Calculated properties

We ran PBEsol on a neutral hydrogen interstitial in RbH (space group I4/mmm, #139) (biaxial ε_∥ = -2% on (001), 32 atoms/cell) and found that its maximum atomic displacement in the host lattice is 0.444 Å.
We ran PBEsol on a neutral N interstitial in θ-TaN (space group P-6m2) (36-atom cell) and found that its maximum atomic displacement in the host lattice is 0.683 Å.
When neutral interstitial lithium in SbI3 (space group P-31m, #162) (periodic cell with 24 atoms) is calculated with PBE+D3(BJ), the maximum atomic displacement in the host lattice is 0.095 Å.
When neutral interstitial copper in zincblende HfC (space group F-43m, #216) (periodic cell with 32 atoms) is calculated with r2SCAN, the maximum atomic displacement in the host lattice is 0.117 Å.
We ran PBEsol on neutral interstitial lithium in Sr5CdO6 (space group Pmmm, #47) (periodic cell with 24 atoms) and found that its maximum atomic displacement in the host lattice is 0.466 Å.
We ran PBEsol on neutral interstitial oxygen in YPtBi (space group R3m, #160) (biaxial ε_∥ = -1.5% on (111), 24 atoms/cell) and found that its maximum atomic displacement in the host lattice is 0.478 Å.
When a neutral germanium interstitial in Ge2SiN4 (space group Cc, #9) (periodic cell with 28 atoms) is calculated with PBEsol, the maximum atomic displacement in the host lattice is 1.123 Å.
We ran PBE on a neutral carbon interstitial in ZrNb3C4 (space group R-3m, #166) (periodic cell with 32 atoms) and found that its maximum atomic displacement in the host lattice is 0.359 Å.
We ran PBE+D3(BJ) on neutral interstitial copper in HfSn2Se6 (space group C2/m, #12) (periodic cell with 27 atoms) and found that its maximum atomic displacement in the host lattice is 0.326 Å.
We ran PBEsol on a neutral H interstitial in Pb5Sn2S4Se3 (space group C2) (28-atom cell) and found that its maximum atomic displacement in the host lattice is 0.316 Å.
When a neutral oxygen interstitial in MgCdZn4O6 (space group Cm, #8) (periodic cell with 24 atoms) is calculated with PBEsol, the maximum atomic displacement in the host lattice is 0.845 Å.
When neutral interstitial hydrogen in SrSe (space group I4/mmm, #139) (biaxial ε_∥ = +3% on (001), 32 atoms/cell) is calculated with PBEsol, the maximum atomic displacement in the host lattice is 0.066 Å.